Calculated properties

Na2PdH6 [Fm-3m], +3% uniaxial strain along [001]
functional: PET-MAD-S 1.6 (machine-learned potential)
average volume per atom: 11 Å3/atom